Computed values

When the gas-phase dissociative ionization e⁻ + SnCl(NMe2) → SnCl⁺ + NMe2 + 2 e⁻ is calculated with r2SCAN-D4//ωB97X-D3(BJ) (remark: not checked against measurements), the thermochemical threshold energy at 0 K is 9.87 eV. We ran B2GP-PLYP-D3(BJ)//ωB97X-D3(BJ) on dissociative electron capture by gaseous CoBr3 to give CoBr2⁻ and atomic bromine (remark: not checked against measurements) and found that its thermochemical threshold energy at 0 K is -1.60 eV. When gas-phase NH2⁺ formation via e⁻ + ReO2(NH2) → ReO2 + NH2⁺ + 2e⁻ is calculated with PBE0-D3(BJ)//ωB97X-D3(BJ) (remark: not checked against measurements), the thermochemical threshold energy at 0 K is 15.65 eV. We ran PBE0-D3(BJ)//ωB97X-D3(BJ) on the gas-phase dissociative ionization e⁻ + ZrCl3(NEtMe) → ZrCl2(NEtMe)⁺ (rearranged) + Cl + 2 e⁻ (remark: not checked against measurements) and found that its thermochemical threshold energy at 0 K is 11.53 eV. We ran ωB97M-V//ωB97X-D3(BJ) on the gas-phase dissociative electron attachment e⁻ + GaMe(NiPr2) → GaMe + NiPr2⁻ (remark: not checked against measurements) and found that its thermochemical threshold energy at 0 K is 0.67 eV. When the gas-phase ion-pair formation e⁻ + OCH2CF3 → CF3CH2⁺ (rearranged) + O⁻ + e⁻ (parent molecule: 2,2,2-trifluoroethoxyl radical) is calculated with B2GP-PLYP-D3(BJ)//ωB97X-D3(BJ) (remark: not checked against measurements), the thermochemical threshold energy at 0 K is 11.37 eV. We ran r2SCAN-D4//ωB97X-D3(BJ) on the gas-phase dissociative ionization e⁻ + Mo(tBu)Cl5 → Mo(tBu)Cl4⁺ (as loosely held pieces) + Cl + 2 e⁻ (remark: not checked against measurements; the neutral has a lower form) and found that its thermochemical threshold energy at 0 K is 8.65 eV. When the gas-phase dissociative electron attachment e⁻ + 4-FC6H4NH2 → C6H5FN⁻ (SMILES [NH]c1ccc(F)cc1) + H (parent molecule: 4-fluoroaniline) is calculated with r2SCAN-D4//ωB97X-D3(BJ) (remark: not checked against measurements), the thermochemical threshold energy at 0 K is 2.14 eV. When the gas-phase dissociative electron attachment e⁻ + HfF2(NMe2) → HfF(NMe2) + F⁻ is calculated with B2GP-PLYP-D3(BJ)//ωB97X-D3(BJ) (remark: not checked against measurements), the thermochemical threshold energy at 0 K is 3.39 eV. We ran ωB97M-V//ωB97X-D3(BJ) on dissociative electron capture by gaseous SiOF2 to give SiF2⁻ and atomic oxygen (remark: not checked against measurements) and found that its thermochemical threshold energy at 0 K is 4.89 eV. We ran CCSD(T)//ωB97X-D3(BJ) on the reaction O2CH(g) + e⁻ → CO2(g) + H⁻(g) (parent molecule: the neutral radical of the formato ligand) (remark: not checked against measurements) and found that its thermochemical threshold energy at 0 K is -1.35 eV. When the fragmentation of gaseous Ga(O2CH)2 into Ga(O2CH) and O2CH⁻ upon electron capture is calculated with r2SCAN-D4//ωB97X-D3(BJ) (remark: not checked against measurements), the thermochemical threshold energy at 0 K is -0.88 eV.